Simulation summary

| formula | space group | case | method | result |
|---|---|---|---|---|
| C₁₄H₃₂I₄P₂Se₂ | P-1, no. 2 | - | r²SCAN+rVV10 | stiffness coefficient c44 7.4 GPa; stiffness coefficient c55 5.0 GPa; stiffness coefficient c66 5.5 GPa; stiffness coefficient c14 0.5 GPa; stiffness coefficient c15 0.1 GPa; stiffness coefficient c16 1.7 GPa |
| Zn₄Au₂Ti₃ | C2/m, no. 12 | - | r²SCAN | Ti 3d partial density of states at the Fermi level per eV per Ti atom 1.15; Au 5d partial density of states at the Fermi level per eV per Au atom 0.082; Zn 3d partial density of states at the Fermi level per eV per Zn atom 0.015 |
| Ca5Ag4 | C2/m | - | r²SCAN | average atomic basin volume of calcium from Bader analysis 17.8 Å3; average atomic basin volume of silver from Bader analysis 42.3 Å3 |
| CrW₆V | Cmmm, no. 65 | - | r²SCAN | avg. Bader charge (V) 0.85 e; avg. Bader charge (W) -0.20 e; avg. Bader charge (Cr) 0.35 e |
| SnLiRbSb₂ | I-4m2, no. 119 | 119Sn Mössbauer spectroscopy | r²SCAN+rVV10 | δ_IS (Sn, rel. to CaSnO₃ or SnO₂) 1.91 mm/s; tin quadrupole splitting Δ -0.09 mm/s; electric field gradient (EFG) V_zz at tin nuclei 1.07 ×10²¹ V/m²; asymmetry parameter of the electric field gradient at Sn 0.00 |
| Pt₂RuY₅ | Pbam, no. 55 | - | r²SCAN | bare plasma frequency ω_pl 1.99 eV; RMS Fermi velocity 2.50 ×10⁵ m/s; ρ_0 × λ 34.8 ×10⁻¹⁶ Ω m²; plasma frequency along the direction where it is lowest 1.64 eV; highest plasma frequency ω_p in any direction 2.34 eV; ρλ along the most favorable axis 27.4 ×10⁻¹⁶ Ω m² |
| RuPaLi₂O₆ | R-3, no. 148 | - | r²SCAN | formation energy per atom -2.41 eV per atom |
| GaInCu₂Te₄ | I-4, no. 82 | - | r²SCAN+rVV10 | average atomic basin volume of copper from Bader analysis 17.0 Å3; average atomic basin volume of indium from Bader analysis 24.1 Å3; average atomic basin volume of gallium from Bader analysis 18.4 Å3; average atomic basin volume of tellurium from Bader analysis 37.5 Å3 |
| ullmannite-type NiSbSe | - | - | r²SCAN | magnitude of the Sb quadrupole coupling constant 395 MHz; maximum antimony nuclear quadrupole resonance (NQR) frequency 118 MHz; electric field gradient (EFG) V_zz at selenium nuclei 6.73 ×10²¹ V/m²; asymmetry parameter of the electric field gradient at Se 0.00 |
| MoTl₃F₇ | Cm, no. 8 | - | r²SCAN+U | Tl 6s PDOS per atom integrated over occupied states 1.8; occupied Tl 6s band centre relative to the VBM -3.12 eV; Tl 6p PDOS per atom integrated over occupied states 0.4; occupied Tl 6p band centre relative to the VBM -4.22 eV; Mo 4d PDOS per atom integrated over occupied states 3.4; occupied Mo 4d band centre relative to the VBM -3.79 eV |
| C5H5O4Cl | P-1 | - | r²SCAN+rVV10 shifted to the HSE06 gap | long-wavelength limit of the optical refractive index n_∞ 1.67; ε_inf 2.80; optical constant n at 589 nm 1.71; long-wavelength birefringence 0.254; birefringence at a wavelength of 589 nm 0.297; V_d 27 |
| C₉H₃Cl₃N₄O₅ | P2₁, no. 4 | - | r²SCAN+rVV10 shifted to the HSE06 gap | index of refraction for b-polarized light (589 nm) 1.76; RI at 589 nm (vibration direction 17° from a) 1.82; refractive index at 28° from [001] at a wavelength of 589 nm 2.04 |